First-principles data

formula	space group	case	method	remark	mean atomic volume [A^3/atom]
MgCoNiIn	F-43m	-	LDA	-	13.4
Ni2MnFe	Pmma	2 + 2 superlattice	PET-OMat-S (machine-learned potential)	not the ground state; doubtful: it relaxed to a cell whose proportions differ from the given one's by over 8%	11.7
CsNaZn2P2	P4mm	-	HSE	-	24.8
rhombohedral Rb2ZrI3Br3	R-3m, No. 166	2 + 2 superlattice	r²SCAN	-	40.3